## alpha-quartz SiO2 (P3221), Mg on Si's site next to a vacancy of O, net spin 0 μB at charge 0 and 1 μB at charge -1, in a metastable form at charge -1
r2SCAN + one-dimensional multiphonon theory with HSE06 coupling results
remark: one vibration describes it poorly; from an extrapolated curve; such values missed their lab check badly, and real capture can be far faster
electron trapping cross-section at room temperature, direct multiphonon mechanism, trap charge 0 before capture: 1e-18 cm²

## third transition state in the aqueous cleavage of the Zr-O bond of Zr(OSiH3)2(OH)-OSiH3 (a cluster model of a silicate of Zr) by H3PO4, 3 further explicit waters, etchant at 1 mol/L, a path on which the metal first binds the new group; at this point: Zr-O breaks
B3LYP-D4/C-PCM results
Zr–O distance to the leaving group: 2.801 angstrom
imaginary-mode frequency ν$_i$ (magnitude): 404 cm⁻¹